Compound  Symmetry  System  Functional  Remark  Formation energy [eV/atom]
KGaSiO4  P63  -  MACE-MPA-0+D3(BJ) (machine-learned potential)  -  -2.55
trigonal CrSe2  P-3m1  -  PBE  doubtful: it includes the strain energy of another functional's geometry  -0.46
Sr2SnZrO6  P4/mmm  -  SevenNet-0 (machine-learned potential)  -  -2.73
MoWS4  -  two-dimensional structure  PBEsol  doubtful: it includes the strain energy of another functional's geometry  -0.94
orthorhombic Nb3Ta3Sb2  Pmm2  -  PET-OMat-S (machine-learned potential)  -  -0.17
GeSi9  I-4m2  -  MACE-MPA-0 (machine-learned potential)  -  0.01
monoclinic Ti3NbO8  C2/m  -  PBE  doubtful: it includes the strain energy of another functional's geometry  -2.90
trigonal VTiS4  P-3m1  -  LAK  doubtful: it includes the strain energy of another functional's geometry  -1.19